Relaxed structures from a DFT study of interstitial H near the interface of ZrO2/SiO2 on Si(001)

They can include metastable forms and reference structures, such as a clean host or a free molecule. Learned potentials proposed many of the starting structures, and made any amorphous part.

A periodic cell (H5O130Si122Zr33, net moment 1 μB), relaxed in r2SCAN:
290
Lattice="10.8885 0 0 0 10.8885 0 1.0815 -0.3679 38.1182" pbc="T T T"
O 2.865 2.725 0.163
O 8.319 8.112 0.215
Si 4.043 3.851 0.315
Si 9.459 9.272 0.283
Si 1.597 1.736 0.446
Si 2.002 7.051 0.401
Si 4.105 9.386 0.447
Si 7.198 6.976 0.524
Si 7.514 1.812 0.63
Si 9.186 3.585 0.646
Si 2.829 0.052 1.642
Si 0.243 8.153 1.567
Si 8.489 0.019 1.747
Si 5.674 2.788 1.702
Si 3.033 5.464 1.742
Si 8.308 5.392 1.828
Si 5.636 8.198 1.775
Si 0.11 2.767 1.885
Si 4.272 1.376 3.012
Si 9.789 6.799 3.026
Si 1.533 9.532 3.029
Si 1.569 4.16 3.101
Si 7.039 9.573 3.08
Si 9.791 1.295 3.225
Si 6.933 4.111 3.199
Si 4.346 6.803 3.157
Si 5.634 0.026 4.418
Si 2.933 2.739 4.411
Si 2.916 8.188 4.416
Si 8.409 8.167 4.403
Si 8.356 2.706 4.474
Si 0.22 5.492 4.469
Si 0.263 10.837 4.527
Si 5.648 5.471 4.571
Si 1.613 1.371 5.824
Si 6.988 1.362 5.816
Si 4.257 4.079 5.838
Si 9.742 4.091 5.808
Si 1.574 6.844 5.816
Si 7.064 6.837 5.841
Si 4.29 9.54 5.797
Si 9.741 9.497 5.831
Si 2.958 0.015 7.196
Si 8.368 -0.005 7.15
Si 0.22 2.727 7.168
Si 5.644 2.728 7.175
Si 8.4 5.447 7.198
Si 2.915 5.469 7.171
Si 0.212 8.156 7.199
Si 5.668 8.19 7.175
Si 9.724 1.357 8.513
Si 1.569 4.111 8.531
Si 7.008 4.079 8.536
Si 4.302 6.804 8.529
Si 1.578 9.524 8.537
Si 7.035 9.544 8.544
Si 4.323 1.375 8.562
Si 9.752 6.803 8.575
Si 5.701 0.02 9.911
Si 11.064 -0.026 9.868
Si 8.356 2.701 9.891
Si 2.963 2.779 9.877
Si 5.657 5.441 9.901
Si 11.105 5.437 9.927
Si 2.958 8.174 9.896
Si 8.375 8.172 9.918
Si 1.572 1.372 11.115
Si 9.693 4.075 11.24
Si 4.361 9.528 11.24
Si 7.036 1.353 11.329
Si 4.327 4.098 11.314
Si 1.594 6.814 11.259
Si 6.998 6.809 11.265
Si 9.715 9.53 11.309
Si 2.974 0.076 12.447
Si 11.072 2.646 12.478
Si 2.975 5.508 12.648
Si 8.346 5.451 12.62
Si 11.12 8.167 12.622
Si 8.339 -0.046 12.74
Si 5.687 2.722 12.702
Si 5.689 8.174 12.676
Si 1.544 4.03 13.755
Si 1.677 9.598 13.797
Si 4.29 1.299 13.974
Si 9.798 1.312 13.974
Si 9.745 6.803 13.973
Si 7.02 4.112 14.079
Si 4.263 6.91 14.095
Si 7.013 9.473 14.201
Si 2.639 2.505 15.113
Si 10.954 5.173 15.117
Si 0.569 0.171 15.222
Si 8.741 2.958 15.232
Si 3.289 8.763 15.272
Si 5.106 10.391 15.289
Si 5.855 5.757 15.367
Si 8.255 7.833 15.502
O 1.577 1.383 15.653
O 9.86 4.073 15.717
O 7.069 6.757 15.808
H 0.864 5.802 16.191
O 3.08 3.312 16.451
O 8.192 2.178 16.557
O 11.218 10.239 16.624
H 5.381 -0.06 16.687
O 2.503 8.639 16.736
O 5.112 5.417 16.776
O 8.935 8.084 16.981
Si 1.301 9.349 17.598
O 6.502 3.571 17.916
Si 2.609 3.352 18.003
O 10.056 5.891 17.999
Si 7.872 2.717 18.052
O 1.084 3.949 18.108
Si 5.321 4.645 18.175
Si 9.804 7.479 18.226
O 11.24 8.225 18.268
O 9.243 3.459 18.544
O 2.701 1.867 18.605
O 3.84 4.187 18.683
Si 10.522 4.481 18.677
O 1.991 10.238 18.756
O 7.436 1.51 19.005
O 5.937 5.564 19.357
Si 2.114 0.739 19.595
O 9.005 7.69 19.646
O 0.621 1.263 19.974
O 6.687 10.053 19.969
O 10.754 4.753 20.244
Si 7.58 0.507 20.251
O 9.182 0.221 20.365
O 2.986 0.564 20.933
Si 6.393 5.177 20.867
Si 10.392 1 21.084
O 7.85 4.549 21.125
Si 9.229 7.975 21.236
Zr 5.995 8.791 21.32
O 5.328 4.119 21.514
O 10.441 8.914 21.526
O 6.366 6.642 21.58
O 7.19 1.137 21.675
O 3.314 5.701 21.823
O 10.013 2.387 21.901
Zr 9.757 4.446 21.868
O 4.142 8.201 21.98
O 7.888 8.577 22.041
O 9.362 6.592 22.131
O 2.87 3.125 22.227
Si 3.954 4.3 22.316
O 1.552 7.605 22.251
O 10.957 0.232 22.4
Si 3.03 7.136 22.482
O 5.418 10.249 22.603
Zr 3.193 1.051 22.886
O 11.313 4.789 23.206
Zr 0.692 9.197 23.154
O 2.567 9.923 23.348
Zr 7.6 6.626 23.383
O 5.036 1.959 23.51
Zr 6.654 0.827 23.567
O 1.535 1.781 23.793
Zr 10.409 1.511 24.026
O 3.938 4.471 23.994
O 8.867 4.877 24.008
O 6.479 5.01 23.957
O 8.416 2.028 24.069
O 3.352 7.158 24.149
O 5.897 7.608 24.124
Zr 4.444 9.185 24.17
Zr 1.868 3.76 24.256
Zr 10.455 6.017 24.79
O 8.725 7.48 24.847
O 11.464 7.84 24.758
O 10.619 10.586 24.845
O 6.222 10.141 24.958
O 3.725 0.367 25.069
Zr 7.53 3.62 25.144
Zr 5.043 5.949 25.11
O 10.948 3.087 25.349
O 6.575 1.696 25.601
Zr 4.485 2.319 25.592
O 1.387 5.483 25.561
O 2.645 3.045 26.072
O 5.618 4.072 26.139
Zr 2.135 7.336 26.116
O 3.713 8.798 26.097
O 6.684 6.346 26.466
O 8.548 9.818 26.606
O 9.783 6.035 26.687
O 3.761 6.062 26.665
Zr 6.731 -0.157 26.822
Zr 8.284 7.655 26.841
Zr 10.489 10.389 26.893
Zr 3.051 10.543 26.949
O 1.435 0.798 26.997
O 1.299 9.155 26.99
O 7.999 3.772 27.069
O 9.896 1.459 27.162
Zr 0.912 2.754 27.232
O 4.712 0.917 27.436
O 6.443 8.895 27.699
Zr 6.485 4.965 28.018
O 9.998 8.056 28.055
O 1.826 6.866 28.181
O 7.245 1.172 28.334
O 10.372 3.954 28.353
Zr 8.882 2.498 28.518
O 2.207 3.814 28.477
Zr 3.346 5.507 28.646
O 4.877 3.749 28.696
O 8.05 6.231 28.67
Zr 9.989 5.935 28.801
O 5.198 6.451 29.014
O 2.833 9.687 28.965
Zr 0.865 8.572 29.101
O 10.616 10.38 29.05
Zr 5.531 1.876 29.281
O 0.849 1.914 29.548
Zr 5.754 8.389 29.53
O 7.299 3.534 29.59
O 5.378 10.553 29.869
O 3.67 1.531 30.031
O 11.011 7.043 30.258
Zr 2.32 3.02 30.353
O 9.204 1.884 30.49
O 2.802 5.185 30.545
O 7.379 8.26 30.546
Zr 10.889 0.53 30.749
Zr 3.531 10.374 30.674
O 9.544 4.675 30.96
O 1.017 9.423 31.045
O 4.408 8.519 31.101
O 5.882 2.421 31.492
Zr 7.949 3.35 31.485
O 1.939 0.915 31.806
O 1.049 3.688 31.897
Si 7.71 8.376 32.112
O 3.545 3.459 32.188
Si 10.579 4.516 32.182
O 7.036 4.95 32.267
Zr 11.179 7.92 32.298
O 9.172 7.837 32.386
H 6.869 1.352 32.455
O 2.396 7.258 32.463
O 9.948 0.116 32.557
O 7.502 9.919 32.571
Si 4.806 2.645 32.707
Zr 2.515 5.224 32.657
O 7.747 1.572 32.823
O 11.218 5.851 32.81
O 6.506 7.59 32.947
O 3.184 9.884 32.927
O 4.222 1.184 33.126
Si 8.507 0.119 33.214
Si 2.718 0.519 33.193
O 4.712 5.964 33.18
Zr 4.061 8.013 33.173
O 9.745 3.592 33.279
Si 6.352 5.953 33.307
O 5.434 3.336 34.05
O 11.155 8.741 34.126
O 1.893 0.812 34.517
O 2.407 5.219 34.628
O 7.175 5.834 34.709
O 8.298 0.05 34.818
Si 9.974 3.452 34.94
O 3.392 7.634 35.031
O 11.493 2.904 35.297
O 8.768 2.508 35.428
O 9.23 7.477 35.441
O 3.476 2.559 35.537
O 9.617 4.92 35.498
Si 5.104 2.801 35.575
Si 10.728 8.151 35.56
O 6.194 1.561 35.689
Si 1.944 1.973 35.655
Si 8.466 6.069 35.682
Si 2.416 6.47 35.652
Si 7.804 1.252 35.797
O 11.796 6.997 35.93
O 5.457 3.787 36.824
O 10.783 9.235 36.802
O 1.861 1.276 37.115
O 2.845 5.897 37.112
O 7.845 6.003 37.181
O 8.135 0.816 37.296
H 10.734 3.627 37.424
H 5.837 9.59 37.354
O 4.109 7.881 38.082

A periodic cell (H5O130Si122Zr33, charge -1), relaxed in r2SCAN:
290
Lattice="10.8885 0 0 0 10.8885 0 1.0815 -0.3679 38.1182" pbc="T T T"
O 2.848 2.781 0.276
O 8.27 8.151 0.262
Si 9.411 9.311 0.292
Si 3.964 3.962 0.434
Si 1.907 7.043 0.389
Si 4.032 9.37 0.434
Si 1.592 1.764 0.459
Si 7.171 6.982 0.53
Si 7.418 1.888 0.573
Si 9.142 3.616 0.647
Si 2.797 0.065 1.647
Si 0.183 8.182 1.578
Si 8.394 0.074 1.697
Si 5.626 2.851 1.737
Si 2.916 5.519 1.829
Si 5.575 8.199 1.762
Si 0.056 2.773 1.881
Si 8.273 5.413 1.856
Si 4.23 1.404 3.017
Si 9.739 6.83 3.046
Si 1.483 9.559 3.032
Si 1.477 4.173 3.138
Si 6.972 9.603 3.054
Si 9.708 1.318 3.207
Si 6.889 4.148 3.231
Si 4.278 6.848 3.184
Si 5.582 0.049 4.42
Si 2.872 2.756 4.417
Si 2.859 8.231 4.441
Si 8.344 8.203 4.396
Si 0.19 -0.026 4.513
Si 8.305 2.733 4.488
Si 0.148 5.516 4.5
Si 5.586 5.505 4.585
Si 1.545 1.391 5.822
Si 6.936 1.381 5.821
Si 4.2 4.099 5.842
Si 9.678 4.115 5.832
Si 1.522 6.867 5.827
Si 7.005 6.872 5.845
Si 9.684 9.52 5.829
Si 4.237 9.575 5.812
Si 2.895 0.043 7.201
Si 8.317 0.017 7.154
Si 5.59 2.747 7.177
Si 11.055 2.749 7.177
Si 2.864 5.49 7.178
Si 8.335 5.475 7.208
Si 5.612 8.218 7.184
Si 11.043 8.18 7.202
Si 9.672 1.377 8.52
Si 1.518 4.132 8.535
Si 6.95 4.099 8.542
Si 4.251 6.825 8.536
Si 1.523 9.544 8.541
Si 6.985 9.566 8.548
Si 4.267 1.397 8.565
Si 9.698 6.825 8.579
Si 5.648 0.039 9.912
Si 11.012 -0.006 9.874
Si 8.302 2.722 9.895
Si 2.913 2.802 9.88
Si 5.603 5.46 9.909
Si 11.053 5.457 9.927
Si 2.906 8.193 9.9
Si 8.324 8.192 9.921
Si 1.525 1.392 11.114
Si 9.645 4.093 11.24
Si 4.316 9.541 11.243
Si 6.984 1.37 11.331
Si 4.276 4.115 11.32
Si 1.544 6.83 11.263
Si 6.952 6.826 11.269
Si 9.664 9.548 11.312
Si 2.93 0.095 12.441
Si 11.026 2.664 12.476
Si 8.302 5.469 12.621
Si 11.069 8.184 12.622
Si 8.288 -0.03 12.742
Si 5.637 2.737 12.706
Si 2.925 5.521 12.652
Si 5.645 8.185 12.683
Si 1.497 4.043 13.761
Si 1.637 9.612 13.783
Si 4.243 1.311 13.976
Si 9.755 1.326 13.967
Si 9.7 6.82 13.979
Si 6.982 4.122 14.075
Si 4.225 6.908 14.1
Si 6.969 9.486 14.209
Si 2.591 2.514 15.116
Si 10.909 5.189 15.121
Si 0.525 0.18 15.208
Si 8.701 2.969 15.228
Si 3.246 8.764 15.252
Si 5.055 10.399 15.289
Si 5.82 5.753 15.375
Si 8.21 7.845 15.513
O 1.529 1.391 15.657
O 9.812 4.09 15.715
O 7.021 6.77 15.809
H 0.814 5.819 16.198
O 3.041 3.321 16.449
O 8.157 2.181 16.548
O 11.165 10.228 16.596
H 5.321 -0.054 16.69
O 2.446 8.615 16.704
O 5.111 5.378 16.79
O 8.884 8.083 16.996
Si 1.253 9.337 17.565
Si 2.573 3.36 18.003
O 6.456 3.499 17.958
O 10.012 5.894 18.021
Si 7.858 2.689 18.059
O 1.052 3.963 18.102
Si 5.305 4.611 18.195
Si 9.762 7.482 18.239
O 11.2 8.224 18.256
O 9.219 3.457 18.53
O 2.653 1.87 18.593
O 3.811 4.178 18.689
Si 10.491 4.482 18.69
O 1.962 10.234 18.699
O 7.497 1.445 18.991
O 5.941 5.529 19.363
Si 2.072 0.719 19.558
O 8.986 7.718 19.665
O 0.579 1.22 19.957
O 6.692 10.036 20.003
Si 7.563 0.504 20.293
O 10.737 4.732 20.253
O 9.151 0.208 20.511
O 2.974 0.506 20.871
Si 6.408 5.138 20.876
Si 10.415 0.979 21.142
O 7.859 4.48 21.105
Si 9.215 7.967 21.262
Zr 6.001 8.75 21.333
O 5.322 4.086 21.502
O 6.412 6.611 21.566
O 10.421 8.908 21.579
O 7.082 1.192 21.66
O 3.288 5.656 21.736
O 10.064 2.371 21.949
Zr 9.75 4.419 21.893
O 4.153 8.142 21.94
O 9.346 6.563 22.112
O 7.884 8.569 22.082
O 2.87 3.053 22.184
O 1.56 7.572 22.219
Si 3.92 4.26 22.263
O 11.077 0.228 22.419
Si 3.032 7.078 22.444
O 5.367 10.247 22.582
Zr 3.18 0.955 22.811
O 11.342 4.75 23.222
Zr 0.705 9.133 23.188
O 2.584 9.865 23.312
Zr 7.623 6.614 23.42
Zr 6.609 0.803 23.567
O 4.919 1.913 23.604
O 1.658 1.736 23.86
O 3.884 4.467 23.926
O 6.504 4.979 23.886
O 8.898 4.825 23.99
Zr 10.471 1.461 24.096
O 8.452 1.917 24.06
O 3.376 7.082 24.102
O 5.913 7.573 24.107
Zr 4.454 9.123 24.16
Zr 1.865 3.758 24.275
O 11.521 7.741 24.758
O 10.679 10.516 24.838
Zr 10.464 5.961 24.851
O 8.781 7.406 24.886
O 6.285 10.084 24.897
O 3.754 0.251 25.066
Zr 7.538 3.562 25.093
Zr 5.054 5.869 25.079
O 11.027 3.025 25.376
O 6.594 1.624 25.576
O 1.428 5.391 25.583
Zr 4.554 2.186 25.752
O 5.625 3.957 25.976
O 3.757 8.677 26.05
O 2.727 2.977 26.086
Zr 2.216 7.205 26.151
O 6.753 6.232 26.418
O 8.616 9.678 26.639
O 3.853 5.925 26.672
O 9.829 5.929 26.721
Zr 6.811 10.577 26.8
Zr 8.35 7.519 26.923
Zr 10.541 10.332 26.932
Zr 3.068 10.399 26.932
O 8.007 3.717 26.985
O 1.321 9.042 26.954
O 1.496 0.72 27.057
O 9.937 1.389 27.095
Zr 0.976 2.679 27.34
O 4.693 0.852 27.364
O 6.418 8.8 27.649
Zr 6.527 4.917 28.015
O 10.04 7.866 28.15
O 7.237 1.089 28.222
O 1.994 6.773 28.183
O 10.371 3.851 28.306
Zr 8.858 2.419 28.45
O 4.907 3.667 28.485
O 2.151 3.799 28.649
O 8.095 6.129 28.698
Zr 3.463 5.361 28.768
O 3.059 9.46 28.809
Zr 10.046 5.806 28.93
O 5.268 6.423 29.021
O 10.644 10.251 28.988
Zr 0.953 8.433 29.067
Zr 5.537 1.787 29.247
O 7.303 3.462 29.487
Zr 5.661 8.448 29.524
O 11.69 1.857 29.609
O 5.317 10.555 29.709
O 3.589 1.506 29.947
O 11.263 6.873 30.242
O 9.143 1.73 30.356
O 7.364 8.455 30.38
Zr 2.244 2.962 30.571
Zr 3.399 10.391 30.563
O 3.415 4.86 30.71
Zr 10.756 0.422 30.752
O 1.354 9.419 30.828
O 9.685 4.594 30.93
O 4.41 8.712 31.222
O 5.87 2.196 31.251
Zr 7.989 3.277 31.463
O 9.69 8.755 31.555
O 1.733 0.933 31.804
Si 8.104 8.689 31.802
O 1.267 4.135 31.973
Si 10.68 4.742 32.239
O 7.104 4.871 32.233
Zr 11.421 7.988 32.328
O 3.584 2.937 32.411
O 7.614 10.108 32.435
Si 4.88 1.951 32.517
O 2.53 6.947 32.489
O 9.981 0.39 32.648
O 4.087 0.476 32.591
O 7.883 1.903 32.842
O 7.592 7.486 32.756
Zr 3.51 4.958 32.948
O 10.686 6.22 32.853
O 5.187 6.484 33.019
Si 2.477 0.337 33.126
O 2.466 9.622 33.098
Si 8.449 0.427 33.162
Si 6.804 6.13 33.18
Zr 3.862 8.111 33.193
O 9.985 3.71 33.333
H 5.625 1.947 33.732
O 10.994 8.808 34.108
O 4.99 4.273 34.284
O 2.061 0.942 34.516
O 2.378 5.224 34.556
O 7.353 5.829 34.681
O 8.053 0.287 34.753
Si 10.16 3.561 34.958
O 3.405 7.578 35.081
O 11.654 3.015 35.382
O 9.024 2.569 35.497
O 9.208 7.547 35.548
O 6.322 2.276 35.61
O 3.567 2.669 35.648
Si 5.064 3.36 35.597
O 9.773 4.999 35.593
Si 2.369 6.443 35.623
Si 10.694 8.207 35.557
Si 7.786 1.561 35.723
Si 2.07 2.069 35.682
Si 8.564 6.082 35.719
O 11.786 7.061 35.871
O 10.784 9.268 36.827
O 5.306 4.129 37.03
O 1.933 1.286 37.109
O 2.722 5.869 37.118
O 7.944 1.009 37.238
O 7.877 5.976 37.197
H 5.756 9.573 37.338
H 10.738 3.706 37.465
O 4.028 7.867 38.087

A periodic cell (H5O130Si122Zr33, charge -1), relaxed in r2SCAN:
290
Lattice="10.8885 0 0 0 10.8885 0 1.0815 -0.3679 38.1182" pbc="T T T"
O 2.852 2.725 0.206
Si 4.028 3.854 0.335
O 8.314 8.118 0.252
Si 9.456 9.276 0.296
Si 1.583 1.726 0.432
Si 1.998 7.038 0.382
Si 4.101 9.382 0.441
Si 7.205 6.96 0.514
Si 7.508 1.803 0.575
Si 9.182 3.58 0.62
Si 2.822 0.047 1.635
Si 0.241 8.142 1.56
Si 8.473 0.026 1.738
Si 5.676 2.775 1.683
Si 8.309 5.378 1.825
Si 3.016 5.464 1.751
Si 5.631 8.185 1.762
Si 0.094 2.758 1.874
Si 4.269 1.37 3
Si 9.785 6.791 3.021
Si 1.528 9.523 3.021
Si 1.552 4.151 3.096
Si 7.027 9.569 3.067
Si 9.776 1.294 3.22
Si 6.927 4.098 3.188
Si 4.336 6.802 3.154
Si 5.624 0.019 4.411
Si 2.925 2.733 4.4
Si 2.909 8.186 4.415
Si 8.4 8.163 4.391
Si 8.346 2.703 4.473
Si 0.209 5.484 4.468
Si 0.252 10.831 4.515
Si 5.64 5.463 4.559
Si 1.602 1.366 5.814
Si 6.976 1.356 5.811
Si 4.247 4.075 5.829
Si 9.73 4.088 5.807
Si 1.565 6.839 5.811
Si 7.054 6.832 5.83
Si 4.281 9.538 5.795
Si 9.731 9.493 5.821
Si 8.358 -0.009 7.144
Si 2.946 0.013 7.19
Si 0.211 2.722 7.162
Si 5.632 2.724 7.168
Si 8.388 5.446 7.194
Si 2.906 5.466 7.165
Si 5.659 8.185 7.168
Si 11.09 8.154 7.192
Si 9.713 1.355 8.508
Si 1.559 4.108 8.525
Si 6.995 4.077 8.53
Si 4.292 6.802 8.524
Si 1.566 9.523 8.531
Si 7.025 9.54 8.537
Si 4.31 1.374 8.556
Si 9.741 6.802 8.57
Si 5.691 0.019 9.903
Si 11.053 -0.026 9.864
Si 8.344 2.701 9.886
Si 2.952 2.779 9.873
Si 5.645 5.439 9.897
Si 11.094 5.436 9.92
Si 2.947 8.173 9.89
Si 8.364 8.17 9.914
Si 1.558 1.375 11.111
Si 9.68 4.077 11.235
Si 4.35 9.53 11.233
Si 7.024 1.353 11.324
Si 4.314 4.098 11.312
Si 1.583 6.813 11.254
Si 6.987 6.808 11.262
Si 9.703 9.531 11.304
Si 2.964 0.08 12.44
Si 11.058 2.65 12.476
Si 2.962 5.508 12.646
Si 8.335 5.452 12.62
Si 11.107 8.166 12.617
Si 8.326 -0.044 12.736
Si 5.676 2.723 12.7
Si 5.677 8.175 12.669
Si 1.528 4.034 13.755
Si 1.668 9.6 13.784
Si 4.276 1.305 13.973
Si 9.782 1.317 13.972
Si 9.731 6.808 13.973
Si 7.01 4.111 14.08
Si 4.254 6.91 14.089
Si 6.999 9.475 14.195
Si 2.623 2.511 15.115
Si 10.938 5.178 15.119
Si 0.555 0.173 15.206
Si 8.726 2.956 15.243
Si 3.277 8.765 15.261
Si 5.092 10.393 15.282
Si 5.845 5.758 15.364
Si 8.241 7.841 15.504
O 1.564 1.382 15.645
O 9.844 4.077 15.714
O 7.056 6.762 15.803
H 0.843 5.81 16.195
O 3.053 3.321 16.452
O 8.184 2.179 16.571
O 11.197 10.235 16.6
H 5.367 -0.061 16.682
O 2.486 8.64 16.72
O 5.101 5.41 16.767
O 8.914 8.103 16.981
Si 1.285 9.354 17.58
O 6.478 3.559 17.912
Si 2.582 3.38 18.006
O 10.021 5.919 18.013
Si 7.86 2.725 18.068
O 1.062 3.989 18.101
Si 5.312 4.65 18.177
Si 9.781 7.509 18.237
O 11.228 8.236 18.257
O 9.227 3.484 18.539
O 2.65 1.896 18.611
O 3.825 4.202 18.677
Si 10.501 4.511 18.691
O 1.976 10.258 18.721
O 7.443 1.523 19.033
O 5.945 5.577 19.336
Si 2.064 0.749 19.58
O 8.998 7.765 19.651
O 11.448 1.238 19.954
O 6.634 10.106 20.043
Si 7.52 0.565 20.326
O 10.746 4.774 20.25
O 9.114 0.263 20.501
O 2.951 0.566 20.906
Si 6.398 5.214 20.859
Si 10.381 1.026 21.132
O 7.846 4.555 21.099
Si 9.209 8.028 21.252
Zr 5.964 8.832 21.399
O 5.307 4.17 21.487
O 6.39 6.688 21.545
O 10.415 8.967 21.572
O 7.062 1.236 21.71
O 3.266 5.753 21.729
O 10.037 2.428 21.929
Zr 9.741 4.481 21.886
O 4.106 8.232 21.886
O 9.336 6.62 22.097
O 7.88 8.627 22.076
O 2.886 3.135 22.203
O 1.529 7.647 22.249
Si 3.915 4.365 22.257
O 11.02 0.28 22.422
Si 3.013 7.176 22.446
O 5.298 10.347 22.649
Zr 3.198 1.026 22.84
O 11.327 4.816 23.208
Zr 0.679 9.214 23.201
Zr 7.61 6.676 23.397
O 2.567 9.949 23.364
Zr 6.584 0.871 23.626
O 4.907 1.991 23.694
O 1.631 1.799 23.817
O 3.871 4.601 23.907
O 6.482 5.051 23.879
O 8.881 4.89 23.983
Zr 10.448 1.533 24.077
O 8.43 1.997 24.07
O 3.36 7.213 24.111
O 5.89 7.669 24.059
Zr 1.877 3.82 24.24
Zr 4.421 9.226 24.243
Zr 10.448 6.021 24.842
O 11.488 7.828 24.782
O 10.653 10.595 24.845
O 8.766 7.477 24.851
O 6.261 10.149 24.953
Zr 7.526 3.635 25.097
Zr 5.045 5.961 25.062
O 3.742 0.314 25.167
O 11.014 3.098 25.34
O 6.601 1.684 25.632
O 1.41 5.467 25.569
Zr 4.566 2.211 25.889
O 2.735 3.03 26.005
O 5.615 4.031 26.002
O 3.742 8.747 26.15
Zr 2.158 7.297 26.161
O 6.721 6.297 26.373
O 3.791 6.014 26.632
O 8.61 9.774 26.618
O 9.808 6.012 26.713
Zr 6.795 -0.233 26.867
Zr 8.311 7.602 26.88
Zr 10.526 10.412 26.929
O 1.496 0.781 26.963
O 8.047 3.781 26.976
O 1.297 9.116 27.015
Zr 3.045 10.458 27.044
O 9.966 1.476 27.137
Zr 0.966 2.736 27.274
O 4.742 0.836 27.471
O 6.513 8.805 27.685
Zr 6.5 4.899 27.969
O 9.993 7.966 28.149
O 7.323 1.153 28.225
O 1.927 6.863 28.22
O 10.421 3.94 28.325
Zr 8.904 2.502 28.522
O 4.915 3.667 28.517
O 2.262 3.77 28.484
O 8.013 6.236 28.636
Zr 3.408 5.446 28.661
Zr 9.936 5.872 28.919
O 5.247 6.38 28.973
O 2.791 9.682 29.021
O 10.624 10.354 29.034
Zr 0.848 8.52 29.145
Zr 5.696 1.856 29.442
O 0.972 1.835 29.48
O 7.305 3.542 29.463
Zr 5.828 8.3 29.544
O 5.434 10.438 29.795
O 3.779 1.482 30.094
O 11.053 6.963 30.294
O 9.378 1.961 30.432
Zr 2.375 2.932 30.385
H 7.137 1.448 30.591
O 3.004 5.063 30.578
O 7.435 8.214 30.572
Zr 3.636 10.335 30.679
Zr 10.895 0.519 30.764
O 9.457 4.708 30.88
O 4.439 8.432 31.062
O 0.937 9.384 31.069
O 5.638 2.869 31.448
Zr 7.791 3.151 31.498
O 0.968 3.757 31.701
O 1.959 0.893 31.807
Si 10.485 4.524 32.093
Si 7.692 8.421 32.151
O 7.131 4.942 32.292
Zr 11.147 7.918 32.342
O 9.803 0.105 32.441
O 3.288 3.34 32.449
O 2.381 7.24 32.449
O 9.159 7.899 32.458
O 7.388 9.958 32.535
Zr 2.398 5.199 32.626
Si 4.737 2.723 32.768
O 11.151 5.831 32.791
O 7.713 1.721 32.884
O 3.265 9.875 32.881
O 6.504 7.583 32.958
Si 8.34 0.259 33.114
O 4.308 1.176 33.109
Zr 4.086 7.941 33.145
Si 2.799 0.517 33.172
O 9.789 3.577 33.25
O 4.742 5.937 33.168
Si 6.393 5.922 33.289
O 5.392 3.405 34.102
O 11.203 8.747 34.164
O 1.971 0.788 34.507
O 2.371 5.238 34.608
O 8.246 0.074 34.749
O 7.184 5.854 34.728
Si 9.995 3.446 34.89
O 3.406 7.63 35.024
O 11.513 2.88 35.278
O 8.811 2.52 35.463
O 9.653 4.919 35.468
O 9.259 7.476 35.474
Si 1.96 1.957 35.635
O 3.483 2.56 35.592
Si 5.104 2.835 35.603
Si 2.426 6.475 35.637
Si 10.748 8.159 35.584
Si 7.812 1.269 35.743
O 6.203 1.618 35.735
Si 8.495 6.056 35.664
O 11.823 7.021 35.99
O 10.781 9.249 36.828
O 5.433 3.824 36.867
O 1.857 1.258 37.108
O 2.869 5.881 37.097
O 7.89 5.973 37.18
O 8.148 0.796 37.252
H 10.759 3.648 37.418
H 5.834 9.589 37.353
O 4.1 7.879 38.09
